Simulation summary

Formula; Space group; System; Method; Remark; Voronoi spin population of the atom [electrons]
monoclinic zirconia; #14; Al_Zr–Hᵢ pair, charge -1, spin 1/2, about C1 symmetry, nucleus: Zr with 7 O at 2.05 to 2.30 Å, 5.79 Å from the atom with the most spin; DD-PBE0 on HSE06 geometries; this charge is never the stable one; 0.008